First-principles data

* Ac(100) contact to CuScO2(11-20): r2SCAN+rVV10 with HSE06 band edges (remark: this method failed a lab check: a barrier's change between two metals on one substrate) E_c − E_F at the interface 1.28 eV, E_F − E_v at the interface 2.37 eV
* single-layer MoS2 in contact with W(110): r2SCAN+rVV10 (remark: the sheet didn't stay whole) ideal work of separation (unrelaxed) 1.924 J/m², interlayer distance 2.216 Å, work function Φ of the contact 4.898 eV, ΔE_vac on adding the sheet 0.047 eV
* R-3m SnSb2Te4(0001) on P3121 Te(10-10): r2SCAN+rVV10 ideal work of separation 0.24 J/m², minimum interfacial distance 3.50 Å, interfacial dipole shift -0.03 eV
* P4/nmm BiOCl(001) on Im-3m W(100): r2SCAN+rVV10 (remark: this method missed its lab check) film material's bulk static relative permittivity normal to the interface 11.8, surface-normal component of the film material's bulk electronic dielectric tensor 4.77